Simulation summary

perfect crystal of bcc Mo, pulled normal to (310) at 0 K with the lateral lattice held and no shear, in its smallest cell, which allows no slip; r²SCAN; mean lateral stress (at the highest normal stress, tension positive): 31.3 GPa
interstitial B at the Σ3 (111)[1-10] symmetric tilt grain boundary in bcc W, one B atom per 0.17 nm² of boundary, pulled along its normal at 0 K with the lateral lattice held, 30-site bicrystal 4.5 Å across at its narrowest with boundaries 14 Å apart; r²SCAN; mean lateral stress (at the highest normal stress, tension positive): 24.9 GPa; shear stress on the boundary plane (at the highest normal stress): 0.0 GPa
Σ5 (310)[001] symmetric tilt grain boundary in fcc Ag, pulled along its normal at 0 K with the lateral lattice held, 40-site bicrystal 4.1 Å across at its narrowest with boundaries 13 Å apart, 450 eV cutoff; r²SCAN; mean lateral stress (at the highest normal stress, tension positive): 7.5 GPa; shear stress on the boundary plane (at the highest normal stress): 0.0 GPa
Ge replacing Cu at the Σ5 [001](210) symmetrical tilt boundary of fcc Cu, one Ge atom per 0.14 nm² of boundary, pulled along its normal at 0 K with the lateral lattice held, 30-site bicrystal 3.6 Å across at its narrowest with boundaries 12 Å apart; r²SCAN; mean lateral stress (at the highest normal stress, tension positive): 8.2 GPa; shear stress on the boundary plane (at the highest normal stress): 0.0 GPa